compound; symmetry; system; theory; remark; result; experiment
Heusler MgNi2In; Fm-3m; +1.5% biaxial strain in the (001) plane, other dimensions held; r²SCAN; -; "Fermi-level density of states 0.611 states/eV per atom; average Fermi velocity 5.829 10⁵ m/s"; -
hexagonal NbMo3N4; P-6m2; -; PW91; -; Fermi-level density of states 0.327 states/eV per atom; -
rhombohedral ordered InP0.5Sb0.5; R-3m; -; WC+SOC; -; Fermi-level density of states 0.496 states/eV per atom; -
hexagonal Zn2SbI; P-6m2; 0.5 GPa; revPBE; -; "Fermi-level density of states 0.296 states/eV per atom; average Fermi velocity 6.125 10⁵ m/s"; -
tetragonal SnCuO2; P4mm; -; WC; doubtful; "Fermi-level density of states 0.449 states/eV per atom; average Fermi velocity 3.289 10⁵ m/s"; -
hexagonal SrGa2; P6/mmm; -; PBE; -; "Fermi-level density of states 0.419 states/eV per atom; average Fermi velocity 5.863 10⁵ m/s"; -
orthorhombic TiTa; Cmmm; -; LDA; -; "Fermi-level density of states 1.866 states/eV per atom; average Fermi velocity 3.447 10⁵ m/s"; -
hexagonal MnS; P63/mmc; -; MS2; not the ground state; "Fermi-level density of states 0.571 states/eV per atom; average Fermi velocity 3.362 10⁵ m/s; spin polarisation near the Fermi level 33.38 %; highest spin magnetic moment among all atomic sites 4.245 Bohr magnetons"; MnS (α, Fm-3m): ordered moment = 5 μB (for Mn, low temperature, neutron diffraction)